DFT results

## the reaction RhO* → Rh* + O* on Rh(211)
rev-vdW-DF2 results
d(Rh–O) at the transition state for the bond being cleaved: 2.82 angstrom
rigid-slab imaginary frequency at the first-order saddle point, given as a positive number: 194 cm^-1
Bader charge on the adsorbate in the transition state (net): -0.69 e
zero-point vibrational energy correction to the forward reaction barrier: -0.02 eV